DFT results

Q: What does PBEsol ΔSCF on r2SCAN+rVV10 geometries give for a surface Si atom (bonded to 3 Si, and to Si of the adsorbate; 0.3 Å below the adsorbate-free surface's top heavy atom; one of 2 alike) beside intact adsorbed SiF2 on bare Si(100), with buckled dimers (p(2×2)) (coverage 0.85 per nm²) (remark: its lab check passed, but had no case like this)?
A: The Si 2p3/2 binding energy (referenced to the vacuum level of the adsorbate-free surface, calibrated to one measured line) is 104.23 eV and the Si 2p3/2 BE shift from the substrate signal is -0.11 eV.

Task: estimate the PBEsol ΔSCF on r2SCAN+rVV10 geometries result for a surface Si atom (bonded to O and 2 C, and to F of the adsorbate; 1.5 Å below the adsorbate-free surface's top heavy atom) beside reacted F2 (split into F (on Si) and CH3F (with CH3 from the slab, with no bond to the surface)) on TMS-functionalized α-cristobalite SiO2(101) with 2.4 O-TMS and 2.4 OH per nm² (areal coverage of 0.61 per square nanometer) (remark: its lab check passed, but had no case like this; one of several forms of this termination; other products may be lower).
Answer: Si 2p3/2 binding energy (referenced to the vacuum level of the adsorbate-free surface, calibrated to one measured line) 106.80 eV and Si 2p3/2 BE shift from the substrate signal -0.78 eV